Crystal	Space group	Case	Functional	Remark	Result
fluorinated rutile SnO2(110) with terminal and bridging F coverages of 4.7 and 4.7 nm⁻²	-	Mo atom (in Cl2MoO2; bonded to 2 O and 2 Cl, and to 2 F of the surface) of reacted MoO2Cl2 (turned into Cl2FMoO2 (with F from the slab, on F and Sn)), 0.78 nm⁻² coverage	r2SCAN on r2SCAN+rVV10 geometries	other products may be lower	Bader charge of Mo (ground state) 2.65 e; Bader charge of Mo (with the core hole, counting its charge) 2.34 e; adsorbate's gain of Bader electrons with the core hole (which overstates the charge transfer) 0.30
IrO2	P42/mnm	Mo on Ir's site	r2SCAN	-	Bader charge of Mo 2.51 e; magnetic moment of Mo 0.99 μB; relaxation volume 2.0 Å³; shortest Mo-O distance 1.95 Å
bare Au(111)	-	Mo atom (in Cl4Mo; bonded to 4 Cl, and to 2 Au of the surface) of the adsorbed product of the step MoCl5 → MoCl4* + Cl*, coverage 0.86 per nm²	r2SCAN on r2SCAN+rVV10 geometries	the real surface's full reconstruction is left out; the product may have lower forms	Bader charge of Mo (ground state) 1.63 e; Bader charge of Mo (with the core hole, counting its charge) 1.32 e; local spin moment of Mo (ground state) 1.89 μB; local spin moment of Mo (with the core hole) 2.56 μB; adsorbate's gain of Bader electrons with the core hole (which overstates the charge transfer) 1.13
molybdenite (MoS2)	P6_3/mmc	carbon-for-sulfur substitution adjacent to a rhenium-for-molybdenum substitution (CS–ReMo), 2H stacking, cell parameters taken from experiment, defect charge +1	r2SCAN	-	Bader charge of Mo (mean over 2 atoms 4.0 Å from the defect's centre) 1.28 e; Bader charge of S (mean over 2 atoms 4.1 Å from the defect's centre) -0.62 e